{"compound": "orthorhombic N2 Ti4 Zn1", "space_group": "Cmcm, no. 63", "method": "DFT-r2SCAN", "net magnetic moment μ [μB/atom]": 0.0}